bixbyite diindium trioxide, Mg-for-In substitution complexed with a N-for-O substitution, charge +1, C1 symmetry, atom: the defect's N, with 1 O, 1 Mg and 2 In as neighbours by r²SCAN -> on-site force constant (stiffest axis, with all other atoms held) 30.5 eV/Å², on-site force constant (middle axis, with all other atoms held) 9.13 eV/Å², on-site force constant (softest axis, with all other atoms held) 7.07 eV/Å²
zinc-blende aluminium arsenide in F4̄3m, #216, Si-for-Al substitution complexed with a Si-for-Al substitution, charge 0, Cs symmetry, atom: the defect's Si with the shorter distance to its nearest As, with 4 As as neighbours by r²SCAN (remark: the defect has a further local mode, which wasn't calculated) -> on-site force constant (stiffest axis, with all other atoms held) 13.5 eV/Å², on-site force constant (middle axis, with all other atoms held) 11.3 eV/Å², on-site force constant (softest axis, with all other atoms held) 11.2 eV/Å²
BN in F-43m, Si on B's site next to interstitial H, charge 0, C3v symmetry, atom: the defect's Si, with 1 H and 4 N as neighbours by r²SCAN -> on-site force constant (stiffest axis, with all other atoms held) 49.2 eV/Å², on-site force constant (middle axis, with all other atoms held) 47.3 eV/Å², on-site force constant (softest axis, with all other atoms held) 47.2 eV/Å²
ordered Hf₀.₅Zr₀.₅O₂ in Pc, #7, W-for-Hf substitution complexed with an O self-interstitial, polar orthorhombic phase, Hf and Zr in alternate (001) planes, charge +2, at a 3-fold site of O, C1 symmetry, atom: the defect's O, with 1 O, 2 Zr and 1 Hf as neighbours by r²SCAN -> on-site force constant (stiffest axis, with all other atoms held) 29.0 eV/Å², on-site force constant (middle axis, with all other atoms held) 17.9 eV/Å², on-site force constant (softest axis, with all other atoms held) 5.37 eV/Å²
4H-carborundum in P6₃mc, #186, S-for-C substitution complexed with a vacant C site, 4H polytype, charge +2, Cs symmetry, atom: the defect's S, with 4 Si as neighbours by r²SCAN -> on-site force constant (stiffest axis, with all other atoms held) 19.4 eV/Å², on-site force constant (middle axis, with all other atoms held) 19.0 eV/Å², on-site force constant (softest axis, with all other atoms held) 13.4 eV/Å²
quartz-type germanium(IV) oxide, vacant Ge site complexed with H at an interstitial site, charge -1, C1 symmetry, atom: the defect's O, with 1 O and 1 Ge as neighbours by r²SCAN -> on-site force constant (stiffest axis, with all other atoms held) 29.1 eV/Å², on-site force constant (middle axis, with all other atoms held) 18.5 eV/Å², on-site force constant (softest axis, with all other atoms held) 1.66 eV/Å²
wurtzite BeO in P63mc, B on Be's site next to B on Be's site, charge 0, C1 symmetry, atom: the defect's B with the shorter distance to its nearest O, with 3 O and 1 B as neighbours by r²SCAN -> on-site force constant (stiffest axis, with all other atoms held) 40.5 eV/Å², on-site force constant (middle axis, with all other atoms held) 23.6 eV/Å², on-site force constant (softest axis, with all other atoms held) 18.5 eV/Å²
ZB indium monophosphide, Cd-for-In substitution complexed with H at an interstitial site, charge 0, C3v symmetry, atom: the defect's H, with 1 P and 1 Cd as neighbours by r²SCAN -> on-site force constant (stiffest axis, with all other atoms held) 20.8 eV/Å², on-site force constant (middle axis, with all other atoms held) 0.70 eV/Å², on-site force constant (softest axis, with all other atoms held) 0.70 eV/Å², harmonic zero-point energy with H less that with D 58 meV
baddeleyite-type hafnium(IV) oxide, Lu-for-Hf substitution complexed with a S-for-O substitution, charge +3, at a 3-fold site of O, C1 symmetry, atom: the defect's S, with 2 O, 3 Hf and 1 Lu as neighbours by r²SCAN -> on-site force constant (stiffest axis, with all other atoms held) 41.9 eV/Å², on-site force constant (middle axis, with all other atoms held) 30.8 eV/Å², on-site force constant (softest axis, with all other atoms held) 21.7 eV/Å²
wurtzite gallium mononitride, Cd-for-Ga substitution complexed with a Si-for-Ga substitution, charge 0, C1 symmetry, atom: the defect's Si, with 4 N as neighbours by r²SCAN (remark: the defect has a further local mode, which wasn't calculated) -> on-site force constant (stiffest axis, with all other atoms held) 34.7 eV/Å², on-site force constant (middle axis, with all other atoms held) 29.2 eV/Å², on-site force constant (softest axis, with all other atoms held) 27.9 eV/Å²
α-SnO in P4/nmm, F on O's site next to N on O's site, charge 0, C2 symmetry, atom: the defect's F, with 4 Sn, 3 O and 1 N as neighbours by r²SCAN -> on-site force constant (stiffest axis, with all other atoms held) 5.96 eV/Å², on-site force constant (middle axis, with all other atoms held) 5.47 eV/Å², on-site force constant (softest axis, with all other atoms held) 1.79 eV/Å²
zinc-blende gallium monophosphide in F4̄3m, #216, O-for-P substitution, charge +1, C3v symmetry, atom: the defect's O, with 3 Ga as neighbours by r²SCAN -> on-site force constant (stiffest axis, with all other atoms held) 8.97 eV/Å², on-site force constant (middle axis, with all other atoms held) 8.91 eV/Å², on-site force constant (softest axis, with all other atoms held) 3.92 eV/Å²
beta-Ga2O3 in C2/m, Be on Ga's site next to F on O's site, charge +1, at a 4-fold site of Ga and a 3-fold site of O, C1 symmetry, atom: the defect's F, with 1 Be, 2 Ga and 1 O as neighbours by r²SCAN (remark: a nearby empty level may soften the modes too much) -> on-site force constant (stiffest axis, with all other atoms held) 5.17 eV/Å², on-site force constant (middle axis, with all other atoms held) 4.52 eV/Å², on-site force constant (softest axis, with all other atoms held) 4.22 eV/Å²
theta-aluminum(III) oxide, Hf-for-Al substitution complexed with H at an interstitial site, charge -1, Cs symmetry, atom: the defect's H, with 2 Al, 1 Hf and 2 O as neighbours by r²SCAN -> on-site force constant (stiffest axis, with all other atoms held) 10.7 eV/Å², on-site force constant (middle axis, with all other atoms held) 7.97 eV/Å², on-site force constant (softest axis, with all other atoms held) 6.13 eV/Å², harmonic zero-point energy with H less that with D 80 meV
C in Fd-3m, O on C's site next to S on C's site, charge +1, Cs symmetry, atom: the defect's S, with 3 C as neighbours by r²SCAN -> on-site force constant (stiffest axis, with all other atoms held) 48.1 eV/Å², on-site force constant (middle axis, with all other atoms held) 45.9 eV/Å², on-site force constant (softest axis, with all other atoms held) 31.2 eV/Å²
zircon-type hafnium(IV) silicate, La-for-Hf substitution complexed with a P-for-Si substitution, charge 0, C2v symmetry, atom: the defect's P, with 4 O as neighbours by r²SCAN -> on-site force constant (stiffest axis, with all other atoms held) 73.8 eV/Å², on-site force constant (middle axis, with all other atoms held) 64.1 eV/Å², on-site force constant (softest axis, with all other atoms held) 56.0 eV/Å²